r2SCAN+rVV10 gives HgBrF$_{5}$ (#15) a ⟨q$_{Bader}$⟩(Hg) of 1.41 e, a ⟨q$_{Bader}$⟩(Br) of 1.53 e and a ⟨q$_{Bader}$⟩(F) of -0.59 e.
r2SCAN gives Ni$_{2}$PtSi (#123) a ⟨q$_{Bader}$⟩(Ni) of 0.10 e, a ⟨q$_{Bader}$⟩(Pt) of -1.00 e and a ⟨q$_{Bader}$⟩(Si) of 0.79 e.
r2SCAN predicts that MgHfPt$_{2}$ (#225) has a ⟨q$_{Bader}$⟩(Mg) of 1.62 e, a ⟨q$_{Bader}$⟩(Hf) of 1.90 e and a ⟨q$_{Bader}$⟩(Pt) of -1.76 e.
r2SCAN+rVV10 predicts that zirconium disulfide (#166) has a ⟨q$_{Bader}$⟩(Zr) of 2.20 e and a ⟨q$_{Bader}$⟩(S) of -1.10 e.
r2SCAN+rVV10 predicts that Ba$_{2}$Zn$_{2}$I (#166) has a ⟨q$_{Bader}$⟩(Ba) of 1.20 e, a ⟨q$_{Bader}$⟩(Zn) of -0.77 e and a ⟨q$_{Bader}$⟩(I) of -0.87 e.
r2SCAN+rVV10 gives Cu$_{2}$AsTe$_{4}$ (#111) a ⟨q$_{Bader}$⟩(Cu) of 0.18 e, a ⟨q$_{Bader}$⟩(As) of 0.04 e and a ⟨q$_{Bader}$⟩(Te) of -0.10 e.
r2SCAN+rVV10 gives Ba4TiAs4 (P-43n) a ⟨q$_{Bader}$⟩(Ba) of 1.33 e, a ⟨q$_{Bader}$⟩(Ti) of 1.42 e and a ⟨q$_{Bader}$⟩(As) of -1.69 e.
r2SCAN+U+rVV10 gives NaCrGe2Cl8 (P-1) a ⟨q$_{Bader}$⟩(Na) of 0.89 e, a ⟨q$_{Bader}$⟩(Cr) of 1.66 e, a ⟨q$_{Bader}$⟩(Ge) of 1.19 e and a ⟨q$_{Bader}$⟩(Cl) of -0.62 e.
r2SCAN predicts that CeEuN2 (R-3m) has a ⟨q$_{Bader}$⟩(Ce) of 1.92 e, a ⟨q$_{Bader}$⟩(Eu) of 1.50 e and a ⟨q$_{Bader}$⟩(N) of -1.71 e.
r2SCAN gives Y3Ir2In4 (P-6) a ⟨q$_{Bader}$⟩(Y) of 1.65 e, a ⟨q$_{Bader}$⟩(Ir) of -1.91 e and a ⟨q$_{Bader}$⟩(In) of -0.29 e.
r2SCAN gives YCu$_{6}$Al$_{6}$ (#71) a ⟨q$_{Bader}$⟩(Y) of 1.53 e, a ⟨q$_{Bader}$⟩(Cu) of -1.06 e and a ⟨q$_{Bader}$⟩(Al) of 0.81 e.
r2SCAN predicts that Ac$_{2}$MgIrO$_{6}$ (#14) has a ⟨q$_{Bader}$⟩(Mg) of 1.76 e, a ⟨q$_{Bader}$⟩(Ac) of 2.27 e, a ⟨q$_{Bader}$⟩(Ir) of 1.69 e and a ⟨q$_{Bader}$⟩(O) of -1.33 e.